DFT-PBEsol run on SnZrPb2O7 (C2) finished: lowest optical phonon frequency at Γ (imaginary shown as negative) = -77.42 cm^-1
hybrid DFT (HSE06) run on sodium bisulfide (P2₁/m, #11), on the lattice of NaHSe finished: lowest optical phonon frequency at Γ (imaginary shown as negative) = 73.73 cm^-1
DFT (r2SCAN) run on In₃AgSb₂Te₂ (P4̄m2, #115), +3% biaxial strain in the (001) plane finished: lowest optical phonon frequency at Γ (imaginary shown as negative) = 29.98 cm^-1
DFT (r2SCAN) run on RaLi₄Sb₂ (R3̄m, #166), -1% biaxial strain in the (0001) plane finished: lowest optical phonon frequency at Γ (imaginary shown as negative) = 60.91 cm^-1
rev-vdW-DF2 run on boron monoselenide (R3̄m, #166) finished: lowest optical phonon frequency at Γ (imaginary shown as negative) = 126.6 cm^-1, lattice thermal conductivity at 300 K, averaged over x, y and z = 72.51 W/(m·K), phonon thermal conductivity perpendicular to the c-axis at 300 K = 106.6 W/(m·K), c-axis component of the lattice thermal conductivity tensor at 300 K = 4.261 W/(m·K), isotopically pure lattice thermal conductivity κ_pure at 300 K, averaged over x, y and z = 149.4 W/(m·K)
EAM (force field) run on ordered TaW₀.₅Mo₀.₅ (F4̄3m, #216) finished: lowest optical phonon frequency at Γ (imaginary shown as negative) = 158.0 cm^-1
DFT-PBEsol run on NbAsS (Immm) finished: lowest optical phonon frequency at Γ (imaginary shown as negative) = -48.06 cm^-1
HSEsol run on Pt₅SiAs (P4/mmm, #123) finished: lowest optical phonon frequency at Γ (imaginary shown as negative) = -46.65 cm^-1